PBE0-D3(BJ)/SMD//B3LYP-D4 run on reaction in water in which HO2⁻ retains its O–O bond while cleaving the Si–O bond of a Si(OH)F2-OSiH3 cluster used to model SiO2, 3 additional explicit H₂O, etchant at 1 mol L⁻¹, alternative pathway (associative) rather than the lowest found (remark: this method missed its lab check) finished: Gibbs energy of activation at 25 °C taken as the largest increase from the reactants or any preceding minimum = 75.2 kJ mol⁻¹
HSE06 on r²SCAN geometries run on amorphous-phase Ga2O3, O atom (bonded to 3 Ga; 2.49 Å from the defect) at an O vacancy holding one H (charge +1; as H on metal; the missing O was bonded to 3 Ga; nearest metals Ga at 1.8 Å, Ga at 1.8 Å, Ga at 2.6 Å, Ga at 3.1 Å and Ga at 3.4 Å) (remark: such values missed their lab check; a learned potential made the glass) finished: ¹⁷O quadrupole coupling constant (C_Q) = 5.85 MHz
HSE06 on r²SCAN+rVV10 geometries run on unsupported 6-cation-layer (001) slab cleaved from ferroelectric o-ZrO2 (Pca21), polar axis [001], adsorbates: F⁻ (positive face) and H⁺ (negative face), 1 each per 27 Å² (remark: not checked against measurements; sensitive to the arrangement of H; the k-mesh can miss a band edge) finished: electron affinity χ of the positively poled surface, referenced to the bulk conduction band minimum = 1.82 eV, electron affinity χ of the negatively poled surface, referenced to the bulk conduction band minimum = 2.00 eV
r2SCAN run on amorphous indium-gallium oxide (1:2 In:Ga), O atom (bonded to 1 In and 2 Ga; 3.96 Å from the defect) at an O vacancy holding one H (charge -1; as H on metal; the missing O was bonded to 4 In; nearest metals In at 2.0 Å, In at 2.1 Å, In at 2.2 Å, In at 2.8 Å and Ga at 3.3 Å) (remark: such values missed their lab check; a learned potential made the glass; metals trap two of the electrons, and in HSE06 such forms are almost never as stable as charge +1) finished: ¹⁷O quadrupole coupling constant (C_Q) = 5.91 MHz, asymmetry parameter of the nuclear quadrupole interaction = 0.49
PBEsol on HSE06 geometries run on α-quartz O2Si, B_{Si}-P_{Si} pair, charge -1, spin 1/2, about C1 symmetry, nucleus: P with 4 O at 1.60 to 1.75 Å, part of the defect and with the most spin (remark: this charge is never the stable one) finished: site spin magnetisation (Voronoi-cell integration) = 0.480 electrons
r²SCAN+rVV10 run on coincidence interface of Si-terminated CoSi2(111) with β-Si3N4(0001), 4:1 lattice match, 0° rotation, strains of -1.2% and -1.2% in Si3N4 (remark: the same calculation in r2SCAN missed its lab check; an idealized interface) finished: W_adh = 3.51 J m⁻²
ωB97M-V//ωB97X-D3(BJ) run on homogeneous gas reaction in which Co(CH2CHCH2)(CO)2 oxidatively adds SiH4 to afford CoH(CH2CHCH2)(SiH3)(CO)2 finished: Eckart κ(T) for the highest transition state at T = 100 °C = 1, Eckart κ(T) for the highest transition state at T = 200 °C = 1, Eckart κ(T) for the highest transition state at T = 300 °C = 1, Eckart κ(T) for the highest transition state at T = 400 °C = 1
a mean-field microkinetic model on rev-vdW-DF2 (worse than guessing on published processes) run on two-step thermal ALD of Ru on Ru(0001) with a (DMPD)(EtCp)Ru half-cycle followed by the HCHO half-cycle, doses: 10 Pa for 2 s then 100 Pa for 10 s, with 5 s purges, dmpd: 2,4-dimethylpentadienyl (remark: this model missed its lab check; the model has no sink for the precursor's carbon, so any that stays limits growth; no growth of Ru, with solid C favoured; that may be false, as this functional puts deposition too far uphill) finished: net Ru GPC at 100 °C = 0.00 atoms/nm², net Ru GPC at 200 °C = 0.00 atoms/nm², net Ru GPC at 300 °C = 0.00 atoms/nm², net Ru GPC at 400 °C = 0.00 atoms/nm²
RPBE//rev-vdW-DF2 run on Ta(NH3)F* → Ta(NH2)F* + H* on the N-terminated ε-TaN(10-11) surface (remark: this method puts whole depositions too far uphill) finished: reaction energy with each species adsorbed separately = -1.38 eV
HSE06 on r²SCAN geometries run on In-Ga-Zn oxide (amorphous, 2:2:1 metal atomic ratio), Ga atom (bonded to 4 O at 1.83 to 1.86 Å), sample 2, generated by quenching, no defect introduced (remark: such values missed their lab check; a learned potential made the glass; the sign means little, as η is near 1) finished: gallium-71 quadrupolar coupling C_Q = 14.2 MHz
harmonic transition-state theory on optB88-vdW//rev-vdW-DF2 run on reaction BC* → B* + C* on Si-terminated tetragonal WSi2(112) (remark: the same calculation in rev-vdW-DF2 missed its lab check on barriers; an adsorbed atom has sunk below the surface; the surface itself rearranges) finished: log10 of the site-normalized backward rate constant in s⁻¹ at unit coverages, 300 °C = 5.1
r²SCAN+rVV10 run on HexSH adsorbed on W(110), with half a layer of O in threefold hollows (2×1), coverage 0.88 per nm², reacted: split into C6H13S (on W) and H (on W), 1 S-H bond opened (remark: not checked against measurements; other products may be lower) finished: reactive adsorption energy from the gas (negative if exothermic) = -2.98 eV